Computed values

| Crystal | Space group | Functional | Unit-cell edge length a [Å] | Lattice constant c [Å] |
|---|---|---|---|---|
| As2 Ba1 Pt2 Sr1 | P-3m1, No. 164 | PBEsol | 4.267 | 9.253 |